DFT results

crystal, space group, system, functional, remark, result
"dried amorphous SiO2, with strained, exposed Si and 1.4 free OH per nm²", -, "methylsilane adsorbed, 1.45 nm² cell", rev-vdW-DF2//r²SCAN+rVV10, not checked against measurements; one patch of a glass that a learned potential made; the slab has a lower form, "energy of molecular adsorption, with negative values meaning bound -0.38 eV"
reaction 2 Ru(EtCp)2(g) + 3 SiH4(g) → Ru2Si3(s) + 8/3 cyclo[C(CHCH3)CHCHCHCH](g) + 8/3 C2H4(g) + 4 CH4(g), -, -, rev-vdW-DF2, "this method missed its lab check, putting depositions too far uphill", "ΔEel for the reaction -3.49 eV; ΔG_rxn (200 °C, each gas at 1 bar) -6.60 eV; ΔG_rxn (300 °C, each gas at 1 bar) -7.32 eV; ΔG_rxn (400 °C, each gas at 1 bar) -8.04 eV"
amorphous In-Ga-Zn-O (In:Ga:Zn = 2:2:1), -, "14 Zn atoms, quenched sample no. 4, free of defects", r2SCAN, such values missed their lab check; a learned potential made the glass, mean absolute ⁶⁷Zn NQCC (C_Q) over all Zn nuclei 17.9 MHz; average absolute ⁶⁷Zn NQCC (C_Q) across the 8 sites bonded to 4 O atoms 18.2 MHz; average absolute ⁶⁷Zn NQCC (C_Q) across the 6 sites bonded to 5 O atoms 17.5 MHz
tantalum (Ta), #229, "Ag diffusion via vacancies, Ta-site substitutional–vacancy pair, vacancy also on the Ta site", PBEsol on r²SCAN geometries, not checked against measurements, "migration barrier in all three dimensions 1.04 eV; E_saddle,max (solute hops) − E_min (solute–vacancy pair) 1.04 eV; impurity–vacancy binding energy (positive if attractive) 0.31 eV"
gas-phase reaction GeMe3(NSi2H6) → GeMe3 + NSi2H6, -, NSi2H6: disilylamido, ωB97M(2)//PBE0-D3(BJ), not checked against measurements, bond dissociation enthalpy (BDE) at 298 K 418.0 kJ mol⁻¹
amorphous InGaZnO4 of low density (4.75 g/cm³), -, "O atom (bonded to 1 In, 1 Ga and 1 Zn; 2.64 Å from the defect) at an O vacancy (charge 0; the missing O was bonded to 2 In, 1 Ga and 1 Zn; nearest metals Ga at 2.0 Å, Zn at 2.5 Å, In at 2.6 Å, In at 2.9 Å and Zn at 3.3 Å)", r2SCAN, not checked against measurements; a learned potential made the glass; with the core hole its sign may differ, "O 1s binding energy shift in the initial-state approximation, relative to the O mean in the pristine film 0.04 eV; O 1s BE shift (initial state only, same atom, defective minus pristine) 0.06 eV"
"2,2,6,6-tetramethyl-3,5-heptanedione (enol) adsorbed on bare TiN(100)", -, "molecular adsorption, coverage 0.56 nm⁻²", r²SCAN+rVV10, -, shortest C-Ti bond length between adsorbate and surface 2.30 angstrom; shortest O-Ti bond length between adsorbate and surface 2.01 angstrom; largest adsorption-induced change in C-O bond length 0.188 angstrom; largest C-C bond length change upon adsorption 0.121 angstrom; largest adsorption-induced change in O-H bond length -0.043 angstrom
ruthenium monosilicide (RuSi), #221, "self-supporting film (orientation (111), thickness 1.09 nm), 13 atomic planes, both outermost planes Si, [10-1] transport at 300 K, from projections onto atom-centered spheres", r2SCAN, -, fraction of the ballistic conductance carried by layer 7 from the top (Si) 3.3 %